DFT results

crystal	symmetry	system	method	remark	result
VFeIrRh	I-4m2, #119	molybdenum on the iron site (Mo_Fe), substituted fraction x = 1/8	DFT-r2SCAN	doubtful	DOS within ~0.4 eV of EF 0.762 states/eV per atom; spin polarization around the Fermi energy -4.80 %; total spin magnetic moment of the cell 2.819 Bohr magnetons; max. atomic spin moment ms 3.147 Bohr magnetons
Ca2RhIn3	P63/mmc	-	DFT-PBEsol	-	DOS within ~0.4 eV of EF 0.505 states/eV per atom
BaIrNiZn	R3m, #160	gold on the zinc site (AuZn), substituted fraction x = 1/8	DFT-r2SCAN	-	DOS within ~0.4 eV of EF 0.628 states/eV per atom
Lu6RuO12	R-3	-	DFT-PBEsol	-	DOS within ~0.4 eV of EF 0.321 states/eV per atom; spin polarization around the Fermi energy 57.26 %; max. atomic spin moment ms 1.169 Bohr magnetons